Simulation summary

[WC] tetragonal TaNbC2 (tantalum niobium carbide) (P4/mmm): DOS within ~0.2 eV of E_F = 0.340 states/eV per atom, Fermi velocity averaged over the Fermi surface = 8.559 10⁵ m/s
[GGA-PBE] orthorhombic TiHfSi4 (titanium hafnium silicide) (F222), keeping the TiVSi4 lattice: DOS within ~0.2 eV of E_F = 0.314 states/eV per atom
[GGA-PBEsol] tetragonal erbium tantalate (ErTaO4) (I-4m2): DOS within ~0.2 eV of E_F = 1.071 states/eV per atom, degree of spin polarisation around E_F = -100 %, largest on-site spin moment = 2.859 μB
[RPBE] RuNiSi4 (R-3m): DOS within ~0.2 eV of E_F = 0.347 states/eV per atom
[SCAN] NaAuH2O2 (Pm), at 12 GPa (remark: doubtful: the cell's symmetry or starting geometry may have kept it from a lower structure): DOS within ~0.2 eV of E_F = 0.082 states/eV per atom
[GGA-PBEsol] tetragonal LuCoMnSi2 (lutetium cobalt manganese silicide) (I-4m2), keeping the PrCoMnSi2 lattice: DOS within ~0.2 eV of E_F = 0.821 states/eV per atom, degree of spin polarisation around E_F = -45.40 %, largest on-site spin moment = 0.962 μB
[r²SCAN+D3(BJ)] tetragonal AuScO2 (gold scandium oxide) (P4/mmm), keeping the AuAlO2 lattice: DOS within ~0.2 eV of E_F = 0.493 states/eV per atom, Fermi velocity averaged over the Fermi surface = 2.260 10⁵ m/s
[r2SCAN meta-GGA] β′-AgZn (Pm-3m): DOS within ~0.2 eV of E_F = 0.240 states/eV per atom, Fermi velocity averaged over the Fermi surface = 14.56 10⁵ m/s
[GGA-PBE] cubic intermetallic CuAg2Sn (Fm-3m): DOS within ~0.2 eV of E_F = 0.224 states/eV per atom, Fermi velocity averaged over the Fermi surface = 11.59 10⁵ m/s, elastic tensor component C11 = 74.62 GPa, elastic tensor component C12 = 85.64 GPa, elastic tensor component C44 = 32.74 GPa, intraband plasma frequency ω_p (isotropic average) = 6.587 eV
[rSCAN] trigonal WReSeTe3 (P3m1): DOS within ~0.2 eV of E_F = 0.492 states/eV per atom
[GGA-PBEsol] tetragonal Sb2S2Te (I4/mmm) (remark: doubtful): DOS within ~0.2 eV of E_F = 0.149 states/eV per atom
[GGA-PBEsol] rhombohedral Hf4CN3 (R-3m), uniaxially strained by +1% along [0001]: DOS within ~0.2 eV of E_F = 0.273 states/eV per atom, energy difference ΔE with respect to the unstrained lattice = 1.323 meV/atom, axial stress under uniaxial loading (tensile positive) = 3.815 GPa
[GGA-PBE] copper (Cu): DOS within ~0.2 eV of E_F = 0.309 states/eV per atom, Fermi velocity averaged over the Fermi surface = 10.76 10⁵ m/s
[GGA-PBE] WRuIr2 (Pmm2), +2% uniaxial strain along [001]: DOS within ~0.2 eV of E_F = 0.593 states/eV per atom, Fermi velocity averaged over the Fermi surface = 4.934 10⁵ m/s, energy difference ΔE with respect to the unstrained lattice = 8.701 meV/atom, axial stress under uniaxial loading (tensile positive) = 9.465 GPa
[GGA-PBE] hexagonal CsScBr3 (cesium scandium bromide) (P63/mmc), keeping the CsTiBr3 lattice: DOS within ~0.2 eV of E_F = 0.390 states/eV per atom
[DFT-LDA] orthorhombic intermetallic Pd2Au (Immm), +4.5% shear deformation between [100] and [010]: DOS within ~0.2 eV of E_F = 1.321 states/eV per atom
[r2SCAN meta-GGA] orthorhombic intermetallic NbMn (Cmmm): DOS within ~0.2 eV of E_F = 1.060 states/eV per atom, Fermi velocity averaged over the Fermi surface = 4.552 10⁵ m/s, degree of spin polarisation around E_F = -11.68 %, largest on-site spin moment = 2.610 μB
[GFN1-xTB (tight binding)] monoclinic B2NAs (C2/m), -2% (001) biaxial strain: DOS within ~0.2 eV of E_F = 0.089 states/eV per atom, energy difference ΔE with respect to the unstrained lattice = 7.681 meV/atom, mean biaxial stress (tension positive) = -6.258 GPa
[LAK] Hf3Zr2C4N (Cm): DOS within ~0.2 eV of E_F = 0.139 states/eV per atom
[GGA-PBEsol] orthorhombic WTiO4 (tungsten titanium oxide) (Cmmm), uniaxially strained by +1% along [001]: DOS within ~0.2 eV of E_F = 0.601 states/eV per atom, energy difference ΔE with respect to the unstrained lattice = 0.912 meV/atom, axial stress under uniaxial loading (tensile positive) = 2.879 GPa
[optB86b-vdW] Ni2GeSi2 (I4/mmm): DOS within ~0.2 eV of E_F = 0.468 states/eV per atom
[GGA-PBEsol] Cu4In3Sn (Pmm2): DOS within ~0.2 eV of E_F = 0.334 states/eV per atom
[DFT-LDA] orthorhombic NbWO4 (niobium tungsten oxide) (Cmmm), +1.2% (001) biaxial strain: DOS within ~0.2 eV of E_F = 0.487 states/eV per atom
[GGA-PBE] trigonal intermetallic MnPtNi (P3m1) (remark: not the ground state): DOS within ~0.2 eV of E_F = 1.241 states/eV per atom, Fermi velocity averaged over the Fermi surface = 2.973 10⁵ m/s, degree of spin polarisation around E_F = -5.73 %, largest on-site spin moment = 3.221 μB